First-principles data

We ran r2SCAN+U on the (110) surface of Sr2MnSi2O7 (P-421m) (ending in half a plane of Mn over 2 O) and found that its moment within spheres of topmost atoms (Mn) is 4.07 μB.
We ran DFT-r2SCAN on the (111) surface of Co7NiSi16 (Fm-3m) (ending in 4 Si over 4 Co) and found that its work function is 5.19 eV.
We ran r2SCAN with HSE06 band edges on N on O's site in PoO2 (Fm-3m) and found that its transition level above valence band (+3/+2) is 1.19 eV and its transition level below conduction band (+3/+2) is 1.39 eV.
When Th vacancy in Ba3ThSe5S2 (Imm2) (in the growth that favours it most) is calculated with r2SCAN+rVV10 with HSE06 band edges (remark: further charges may be stable), the formation energy with Fermi level at valence band top (charge +4) is 3.02 eV, the formation energy with Fermi level at valence band top (charge +3) is 2.84 eV, the formation energy with Fermi level at valence band top (charge +2) is 2.70 eV, the formation energy with Fermi level at valence band top (charge +1) is 3.04 eV, the formation energy with Fermi level at valence band top (charge 0) is 3.75 eV and the formation energy with Fermi level at valence band top (charge -1) is 4.68 eV.
We ran DFT-r2SCAN on the (0 1 0) face of CaLa$_3$Au$_2$ (Pmc2$_1$) (Ca termination above Au) and found that its tensile surface stress averaged over directions is 0.5 N/m.
When I on the Te site in InGeTe$_3$ (P$\bar{3}$1m) is calculated with DD-RSH-CAM, the transition level above valence band (+1/0) is 1.11 eV and the transition level below conduction band (+1/0) is 0.01 eV.
When a vacancy on the Se sublattice in ordered SrSe$_{0.2}$S$_{0.8}$ (C2/m) is calculated with DFT-HSE06 (remark: further charges may be stable), the transition level above valence band (+2/+1) is 1.60 eV, the transition level below conduction band (+2/+1) is 1.69 eV, the transition level above valence band (+1/0) is 2.76 eV and the transition level below conduction band (+1/0) is 0.53 eV.
We ran r2SCAN with HSE06 band edges on Zn on Ga's site in MgGa2SiN4 (I-42m) (remark: further charges may be stable) and found that its unpaired electrons (charge 0) is 1 and its unpaired electrons (charge -1) is 0.00.